Calculated properties

When the Σ43 (335)[1-10] symmetric tilt grain boundary in rock-salt TiN is calculated with PBEsol (remark: not checked against measurements), the grain boundary energy is 2.634 J/m^2.
We ran PBEsol on the Σ51 (551)[1-10] symmetric tilt grain boundary in CsCl-type IrAl (remark: not checked against measurements) and found that its grain boundary energy is 1.310 J/m^2.
When the 77° (1 0 0)/(3 -2 6) asymmetric grain boundary in MnP-type NiSi is calculated with r2SCAN (remark: not checked against measurements), the grain boundary energy is 1.21 J/m^2.
We ran PBEsol on the (32-51) twin boundary in WC-type TaN (remark: not checked against measurements) and found that its grain boundary energy is 2.974 J/m^2.
When a Σ = 83 (735) symmetric tilt grain boundary about the [11-2] axis in fcc Al is calculated with RPBE (remark: the same calculation in r2SCAN missed its lab check), the grain boundary energy is 0.507 J/m^2.
When the asymmetric 27.8° grain boundary (2 -8 7)/(-10 4 1) (Σ13) in fcc Ir is calculated with RPBE (remark: not checked against measurements), the grain boundary energy is 1.53 J/m^2.
When the asymmetric 35.4° grain boundary (1 -4 1)/(-11 -4 5) (Σ27) in bcc Mo is calculated with r2SCAN (remark: not checked against measurements), the grain boundary energy is 2.17 J/m^2.
We ran RPBE on the Σ77 (645)[11-2] symmetric tilt grain boundary in CsCl-type RuAl (remark: not checked against measurements) and found that its grain boundary energy is 1.354 J/m^2.
When the asymmetric 49.1° tilt grain boundary about [111], (0 1 -1)/(-4 5 -1) in fcc Cu is calculated with PBEsol (remark: not checked against measurements), the grain boundary energy is 1 J/m^2.
When the (50-52) twin boundary in WC-type MoP is calculated with r2SCAN (remark: not checked against measurements; a lower structure may exist; may depend on the cell's size), the grain boundary energy is 1.707 J/m^2 and the excess volume per unit area is 0.17 Å.
We ran r2SCAN on the Σ13 (320)[001] symmetric tilt grain boundary in fluorite NiSi2 (remark: not checked against measurements) and found that its grain boundary energy is 0.961 J/m^2 and its excess volume per unit area is 0.32 Å.
When the asymmetric 48.2° grain boundary (5 -7 1)/(-1 -1 1) (Σ15) in bcc W is calculated with PBEsol (remark: not checked against measurements), the grain boundary energy is 2.67 J/m^2.